Computed values

Compound & Space group & System & Functional & Density of states N(E) averaged over approximately E$_{F}$ ± 0.2 eV [states/eV per atom] \\
\hline
TaHf$_{2}$Si$_{2}$ & No. 127 & - & DFT-r2SCAN & 0.336 \\
InLa$_{2}$ (010) surface & No. 62 & t$_{film}$ = 11.1 Å & DFT-r2SCAN & 1.400 \\